Calculated properties

[r2SCAN+rVV10] SnY2Te (#166): per-atom electron population of the occupied Te(5s) states = 1.7, centroid of the occupied Te 5s PDOS (EF = 0) = -12.05 eV, per-atom electron population of the occupied Te(5p) states = 4.6, centroid of the occupied Te 5p PDOS (EF = 0) = -3.72 eV
[DFT-r2SCAN] Ca2FeIr3Ge4 (P-4m2): per-atom electron population of the occupied Ge(4p) states = 3.0, centroid of the occupied Ge 4p PDOS (EF = 0) = -3.88 eV
[DFT-r2SCAN] Bi4Cu3Sc3 (#220): per-atom electron population of the occupied Sc(3d) states = 1.8, occupied Sc 3d band centre relative to the VBM = -1.90 eV, per-atom electron population of the occupied Cu(3d) states = 9.7, occupied Cu 3d band centre relative to the VBM = -3.56 eV, per-atom electron population of the occupied Bi(6s) states = 1.8, occupied Bi 6s band centre relative to the VBM = -11.20 eV
[r2SCAN+U] Sn2CoO5 (#63): per-atom electron population of the occupied Co(3d) states = 7.2, occupied Co 3d band centre relative to the VBM = -2.28 eV, per-atom electron population of the occupied Sn(5s) states = 0.6, occupied Sn 5s band centre relative to the VBM = -7.07 eV, per-atom electron population of the occupied Sn(5p) states = 0.9, occupied Sn 5p band centre relative to the VBM = -4.48 eV